Computed values

Formula	Symmetry	System	Method	Remark	Result
EuCuO2	R-3m	(0001) surface, ending in half a plane of Cu over O	DFT-r2SCAN	-	Δz of surface Cu (positive away from the slab center) -1.02 Å
vacancy-ordered double perovskite Cs2SnCl6	Fm-3m	(110) surface, ending in 2 Cl over Cs2SnCl2	r²SCAN+rVV10	-	Δz of surface Cl (positive away from the slab center) -0.04 Å
SnPtS(120) surface	Pca2_1, orthorhombic	top layer Pt, then Sn2S2	DFT-r2SCAN	-	Δz of surface Pt (positive away from the slab center) -1.04 Å
Hf4TiC5	I4/m	(100) surface, ending in half a plane of TiC over HfC	DFT-r2SCAN	-	Δz of surface Ti (positive away from the slab center) -0.20 Å; Δz of surface C (positive away from the slab center) -0.06 Å
2H-MoSe2(0001) surface	-	top layer Se, then Mo	r²SCAN+rVV10	-	Δz of surface Se (positive away from the slab center) 0.00 Å
BaCo2(PO4)2	R-3	(01-15) surface, ending in O over O	r²SCAN+U	-	Δz of surface O (positive away from the slab center) 0.07 Å
h-W2N3(0001) surface	-	top layer N, then W	r²SCAN+rVV10	-	Δz of surface N (positive away from the slab center) 0.00 Å
Rb3Au7	Cmmm	(001) surface, ending in half a plane of Rb2Au over 2 Au	DFT-r2SCAN	-	Δz of surface Rb (positive away from the slab center) -0.29 Å; Δz of surface Au (positive away from the slab center) 0.10 Å
β-ZrSi	Cmcm	(111) surface, ending in Si over Zr	DFT-r2SCAN	-	Δz of surface Si (positive away from the slab center) 0.07 Å
CaB2O4(II)	-	(010) facet, top layer O, then Ca	DFT-r2SCAN	-	Δz of surface O (positive away from the slab center) -0.04 Å
Pd3Na2O4(001) surface	Immm, orthorhombic	top layer Na, then 2 O	DFT-r2SCAN	The ionisation energy lies outside the usual range, so it may be wrong	Δz of surface Na (positive away from the slab center) -0.18 Å
MgBi2O4(20-1) surface	C2/m, monoclinic	top layer Bi, then O	DFT-r2SCAN	-	Δz of surface Bi (positive away from the slab center) -0.18 Å
wurtzite BP	P63mc	(11-20) surface, ending in BP over BP	DFT-r2SCAN	-	Δz of surface B (positive away from the slab center) -0.32 Å; Δz of surface P (positive away from the slab center) 0.05 Å
CrB-type CoTh(001) surface	-	top layer CoTh, then CoTh	DFT-r2SCAN	-	Δz of surface Th (positive away from the slab center) -0.04 Å; Δz of surface Co (positive away from the slab center) -0.27 Å
SnBa2Te2S2(100) surface	P2_1/m, monoclinic	top layer Te, then Te and Sn	r²SCAN+rVV10	-	Δz of surface Te (positive away from the slab center) 0.03 Å
Co2SrGe2(103) surface	I4/mmm, tetragonal	top layer Co, then Ge	DFT-r2SCAN	-	Δz of surface Co (positive away from the slab center) -0.44 Å
BeSrF4(010) surface	P2_1/c, monoclinic	top layer SrF, then F	DFT-r2SCAN	-	Δz of surface F (positive away from the slab center) -0.18 Å; Δz of surface Sr (positive away from the slab center) -0.37 Å
CrTlTe2(10-10) surface	P-3m1, trigonal	top layer Te, then TlCr	r²SCAN+rVV10	-	Δz of surface Te (positive away from the slab center) 0.04 Å
α-ErLiO2(001) surface	-	top layer O, then LiEr	DFT-r2SCAN	-	Δz of surface O (positive away from the slab center) -0.35 Å
Ga2Ce(10-11) surface	P6/mmm, hexagonal	top layer Ga, then Ce	DFT-r2SCAN	-	Δz of surface Ga (positive away from the slab center) -0.17 Å
Au	Fm-3m	(110) surface, ending in Au over Au	DFT-r2SCAN	-	Δz of surface Au (positive away from the slab center) -0.12 Å
Cu4MgY(110) surface	F-43m, cubic	top layer a half-occupied layer of Cu, then YMgCu2	DFT-r2SCAN	-	Δz of surface Cu (positive away from the slab center) -0.28 Å
NiAs-type NbS(0001) surface	P6_3/mmc, hexagonal	top layer a half-occupied layer of S, then Nb	DFT-r2SCAN	-	Δz of surface S (positive away from the slab center) -0.12 Å
Ga2Mg4Sr(010) surface	Cmmm, orthorhombic	top layer 2 Mg, then Ga	DFT-r2SCAN	-	Δz of surface Mg (positive away from the slab center) -0.10 Å
ordered CaSe0.5S0.5(21-34) surface	R-3m, rhombohedral	top layer Ca2SeS, then Ca2SeS	DFT-r2SCAN	-	Δz of surface Ca (positive away from the slab center) -0.16 Å; Δz of surface Se (positive away from the slab center) 0.12 Å; Δz of surface S (positive away from the slab center) -0.06 Å
ZnSr3O4(201) surface	Cmmm, orthorhombic	top layer O, then Sr3ZnO2	DFT-r2SCAN	-	Δz of surface O (positive away from the slab center) -0.33 Å
C16H15CdClN2O2S(10-1) surface	P-1, triclinic	top layer H, then H (out of CH2), S, C, a half-occupied layer of C, H, CH (out of CH2), CH and C	r²SCAN+rVV10	-	Δz of surface H (positive away from the slab center) 0.21 Å
Y2Cs3Br9(01-12) surface	R-3c, rhombohedral	top layer Br, then Cs	r²SCAN+rVV10	-	Δz of surface Br (positive away from the slab center) -0.07 Å
GaCoLa3S7(11-20) surface	P6_3, hexagonal	top layer a half-occupied layer of S, then a half-occupied layer of Co2Ga2S2, a half-occupied layer of S, La, 2 S, S, LaS, La, La, LaS, S, 2 S, La and 2 S	DFT-r2SCAN	-	Δz of surface S (positive away from the slab center) -0.62 Å
LaTiSbO6	P312	(11-20) surface, ending in 2 O over O	DFT-r2SCAN	-	Δz of surface O (positive away from the slab center) -0.11 Å
Ni7Si8	P2/m	(10-1) surface, ending in half a plane of Ni over Ni2Si2	DFT-r2SCAN	-	Δz of surface Ni (positive away from the slab center) 0.03 Å
Mg2VO4	I41/amd	(001) surface, ending in half a plane of Mg2O4 over V and Mg2O4	r²SCAN+U	-	Δz of surface Mg (positive away from the slab center) -0.63 Å; Δz of surface O (positive away from the slab center) 0.11 Å